## B1 PbSe
BLYP results
unit cell dimension a: 6.358 Å
lab value: a = 6.125 Å (cubic)